Calculated properties

HSE06 gives tellurium at the oxygen position (Te_O) in monoclinic hafnium oxide (charge +1, spin 1/2, on the O site with 3 Hf at a mean 2.08 Å, about C1 symmetry, nucleus: Te with 2 O at 2.43 to 2.63 Å and 4 Hf at 2.58 to 2.93 Å, part of the defect and with the most spin) (remark: this charge is never the stable one) an integrated spin magnetization in the atom's Voronoi volume of 0.469 electrons, a s-projected spin magnetization within the atom's PAW sphere of 0.012 electrons, a p-projected spin magnetization within the atom's PAW sphere of 0.433 electrons and a d-orbital spin population in the atom's PAW sphere of 0.019 electrons.
r²SCAN gives interstitial He in TiAlN2 (I41/amd) (another low site, He next to 1 Al and 2 N, 0.95 Å from the nearest ideal Al site) a lowest of the three local vibrational mode energies of He (host atoms fixed) of 61 meV, a ħω_2 of He in the frozen host (ω_1 ≤ ω_2 ≤ ω_3) of 114 meV and a highest of the three localised-mode energies of helium (frozen host) of 146 meV.
r²SCAN predicts that an ordered alloy with Rh substituting for 1 of 16 W atoms in tungsten (No. 229) (uncharged W15Rh ordered cell, symmetry Pm-3m, pulled along [100] under uniaxial stress) has a true tensile stress at 13.9% strain of 26.0 GPa, a true tensile stress at 15% strain of 25.8 GPa, a true tensile stress at 16.2% strain of 25.0 GPa and a true tensile stress at 17.5% strain of 23.3 GPa.
HISS gives Mg on Si's site next to interstitial H in β-Si3N4 (P63/m) (net spin 1 μB at charge 0 and 0 μB at charge -1, in a metastable form at charge -1) (remark: such values missed their lab check) an energy released on relaxing charge state 0 from the equilibrium geometry of charge state -1 to its own of 0.93 eV, a Huang-Rhys parameter for charge state 0, from the relaxed geometry of charge state -1 of 12, an accepting-mode phonon energy ħΩ for charge state 0, along the 0/-1 configuration coordinate of 72 meV, an energy released on relaxing charge state -1 from the equilibrium geometry of charge state 0 to its own of 1.04 eV, a Huang-Rhys parameter for charge state -1, from the relaxed geometry of charge state 0 of 12 and an accepting-mode phonon energy ħΩ for charge state -1, along the 0/-1 configuration coordinate of 81 meV.